{"compound": "Si(111) with a monolayer of F (one on each outermost Si atom)", "system": "etch step (*Si)SiF3 + HCl(g) → *SiH + SiClF3(g) (HCl breaking the last Si-Si back bond; once the site has reacted with 2 F2), 1.15 nm² surface cell", "method": "RPBE//r²SCAN+rVV10", "remark": "r2SCAN+rVV10 missed its lab check on barriers; a lower path may exist; an adsorbed atom starts beneath the surface; may include the relief of strain in an etched pit; other bonds change too", "E(TS) − E(adsorbed products) [eV]": 3.18}
{"compound": "β-Si3N4(0001) with 6.0 NH2 and 6.0 NH per nm²", "system": "reaction N-H* + Si(nPr)Cl3 → N-Si(nPr)Cl2* + HCl (first ligand exchange), 1.50 nm² cell", "method": "ωB97M-V//r²SCAN+rVV10", "remark": "r2SCAN+rVV10 missed its lab check on barriers; other bonds change too", "reverse activation barrier measured from the adsorbed final state [eV]": 1.13, "overall barrier height, largest energy difference between any state and a later, higher one, counting desorption [eV]": 0.92}
{"compound": "α-cristobalite SiO2(101) with 4.9 single silanols per nm²", "system": "reaction O-H* + Hf(NEtMe)4 → O-Hf(NEtMe)3* + HNEtMe (first ligand exchange), 1.63 nm² cell", "method": "RPBE//r²SCAN+rVV10", "remark": "r2SCAN+rVV10 missed its lab check on barriers; a barrierless path may exist; a lower path may exist; other bonds change too", "reverse activation barrier measured from the adsorbed final state [eV]": 1.24, "overall barrier height, largest energy difference between any state and a later, higher one, counting desorption [eV]": 0.64}
{"compound": "As dangling bond (backed by two Ga and one As) near the interface of Al2O3 on As-terminated GaAs(001)", "system": "1.6 Å into the GaAs from interface 2, the lower As-terminated (001) face of GaAs against Al2O3, total charge 0, reaction: As• + H2 → As-H + H", "method": "hybrid DFT (HSE06)", "remark": "one path at one site in one model; the bonds that change differ from those named; the released atom ends up bonded, not free; not checked against measurements", "activation energy for the reverse reaction, Ea,r [eV]": 0.30}
{"compound": "regular In–O bond near the a-SiO2/a-InGaZnO4 interface (model 2)", "system": "0.4 Å into the amorphous SiO2 from interface 1, total charge 0, reaction: among the atoms of In-O + HCl, a step that breaks In-O, In-O and In-O and forms In-O, In-O, In-Cl and Zn-O", "method": "HISS", "remark": "one path at one site in one model; a more direct path may be much lower; an end point may not be fully relaxed; may include a change elsewhere in the stack; more than one step, with one saddle converged; the path dips below its end; not checked against measurements", "activation energy for the reverse reaction, Ea,r [eV]": 0.59}
{"compound": "2×1-reconstructed Si(001), otherwise H-terminated", "system": "reaction AsH2* + H* → AsH* + H2(g) (elimination from an adsorbed fragment; the group's H leaves with the other site's H) at the two atoms of one dimer (Ge-AsH2 and Ge-H), 2.36 nm² surface cell", "method": "HSE06-D3(BJ)//r²SCAN+rVV10", "remark": "not checked against measurements; a spin crossing wasn't calculated; the path's product lies well above the lowest", "reverse activation barrier measured from the adsorbed final state [eV]": 0.07}
{"compound": "an O dangling bond (backed by one Si) near the interface of SiO2 on Si0.75Ge0.25(001) strained to Si", "system": "5.3 Å into the amorphous SiO2 from interface 1, total charge 0, reaction: O-H + H′2 → O-H′ + HH′", "method": "hybrid DFT (HSE06)", "remark": "one path at one site in one model; the products have a lower arrangement; this method missed its lab check", "activation energy for the reverse reaction, Ea,r [eV]": 2.89}
{"compound": "a regular Si-Si bond near the interface of SiO2 on Si(001)", "system": "0.2 Å into the amorphous SiO2 from interface 2, total charge 0, reaction: Si-Si + HCl → Si-Cl + H-Si", "method": "RPBE", "remark": "one path at one site in one model; an end point may not be fully relaxed; more than one step, with one saddle converged; the path dips below its end; not checked against measurements", "activation energy for the reverse reaction, Ea,r [eV]": 0.75}
{"compound": "2×1-reconstructed Ge(001), otherwise H-terminated", "system": "reaction Ge2H6(g) → GeH3* + GeH3* (dissociative adsorption) at the two atoms of one dimer (bare Ge and bare Ge), 2.56 nm² surface cell", "method": "rev-vdW-DF2//r²SCAN+rVV10", "remark": "r2SCAN+rVV10 missed its lab check on barriers; other bonds change too; the product isn't quite the equation's", "backward reaction barrier [eV]": 0.85}
{"compound": "an O vacancy near the interface of monoclinic HfO2(001) on amorphous SiO2", "system": "2.5 Å into the monoclinic HfO2 from interface 1, total charge 0, reaction: among the atoms of the O vacancy + H2, a step that breaks Hf-H and forms Hf-H and Hf-H", "method": "DFT (r2SCAN)", "remark": "one path at one site in one model; a more direct path may be much lower; a doubtful saddle; no saddle lies above both ends; the path dips below its end; the products have a lower arrangement; not checked against measurements", "activation energy for the reverse reaction, Ea,r [eV]": 0.95}